Formula	Space group	System	Functional	Ionisation energy [eV]
C40 CrSi2	P6222	(10-10) surface, ending in half a plane of Cr over 2 Si, from the bulk band edges	r²SCAN	4.04
WTeO₆ (101̄1)	R3̄, No. 148	terminated by half a layer of Te, with O beneath, from the bulk band edges	r²SCAN	7.26
Cu₂ZnO₄ (100)	Fd3̄m, No. 227	terminated by half a layer of Zn, with 2 O beneath, from the bulk band edges	r²SCAN	6.10
RbCeSe₂ (101̄4)	R3̄m, No. 166	Se-terminated, with RbCe beneath, from the bulk band edges	r2SCAN+rVV10	3.37
Sc2(SO4)3	R-3c	(10-14) surface, ending in ScO2 over O, from the bulk band edges	HSE	8.49
Sr2Cu2CoO2Se2	I4/mmm	(103) surface, ending in SrCu over OSe2, from the bulk band edges	r²SCAN	3.23
ZnHfN₂ (112̄0)	P3m1, No. 156	ZnHfN₂-terminated, with ZnHfN₂ beneath, from the bulk band edges	r²SCAN	4.31
Sr₂MgBiSb (010)	Cmc2₁, No. 36	Sr-terminated, with Sb beneath, from the bulk band edges	r2SCAN+rVV10	3.25
La3MnFeS7	P63	(11-20) surface, ending in La over LaS2, from the bulk band edges	r²SCAN	3.93
CsPb(CO3)F	P-6m2	(10-11) surface, ending in 2 O over C, from the bulk band edges	HSE	6.07
petedunnite (CaZnSi2O6)	C2/c	(110) surface, ending in O (out of SiO2) over SiO (out of SiO2) and O, from the bulk band edges	HSE	9.10
Ba₂SrO₃ (101̄1)	P3̄m1, No. 164	terminated by half a layer of Ba, with O and Ba beneath, from the bulk band edges	HSE	3.55
Cu₁₀Hg₃Zn₂Sn₅S₂₀ (114̄)	C2, No. 5	Hg₃Zn₂Sn₅S₁₀-terminated, with Cu₁₀S₁₀ beneath, from the bulk band edges	r²SCAN	5.21
Ba3Zr2MoO9	C2/m	(20-1) surface, ending in Zr2MoO6 over Ba3O3, from the bulk band edges	r2SCAN+U	4.37
CaSeO3	P21/c	(100) surface, ending in O over Se, from the bulk band edges	HSE	6.76
Nb2Se9	P-1	(01-1) surface, ending in 3 Se over 2 Se, from the bulk band edges	HSE	5.30